Computed values

According to DFT-r2SCAN, Al3Ru4W in No. 139 has a unscreened plasma energy of free electrons of 4.04 eV, a least unscreened plasma energy over polarisations of 3.45 eV, a sunlight absorbed by an opaque piece of 50 %, a daylight through a 10 nm film of 19 %, a width of hyperbolic range of 0.00 eV and a mean interband ε2 from 800 to 2500 nm of 10.